Computed values

When an O atom (bonded to 1 In, 1 Ga and 1 Zn at 1.82 to 2.11 Å) in amorphous InGaZnO4 (cooled at 3 K/ps) (defect-free, quenched sample 4) is calculated with LAK on r2SCAN geometries (remark: such values missed their lab check; a learned potential made the glass; the sign means little, as η is near 1), the NQCC C_Q for ¹⁷O is 3.59 MHz.